First-principles data

Q: What does PBEsol on HSE06 geometries give for a vacancy of C next to interstitial H in 4H-SiC (space group P63mc) (4H polytype, charge 0, spin 1/2, on the quasi-cubic site of C, about Cs symmetry)?
A: The net spin magnetization summed over all C sites is 0.29 electrons, the net spin magnetization summed over all H sites is 0.14 electrons and the net spin magnetization summed over all Si sites is 0.57 electrons.